Al2MgO4 spinel, Gd_Al by DD-RSH-CAM -> nearest-neighbor Gd-O distance (charge state +1) 2.12 Å, Gd dopant offset from the lattice site at q = +1 0.04 Å, nearest-neighbor Gd-O distance (charge state 0) 2.21 Å, Gd dopant offset from the lattice site at q = 0 0.01 Å, nearest-neighbor Gd-O distance (charge state -1) 2.23 Å, Gd dopant offset from the lattice site at q = -1 0.01 Å